DFT results

clean (110) surface of GaAs, surface As atom (bonded to 3 Ga and As; 0.2 Å below the adsorbate-free surface's top heavy atom) beside reacted SF6 (split into F3S (with no bond to the surface) and 3 × F (on Ga)), coverage = 0.74/nm2
functional: r²SCAN ΔSCF on r²SCAN+rVV10 geometries
remark: its lab check passed, but had no case like this; its calibration, in a metal, may not carry over; other products may be lower
As 3d5/2 BE (vs. E<sub>vac</sub> of the adsorbate-free surface, one-point calibration to experiment): 45.97 eV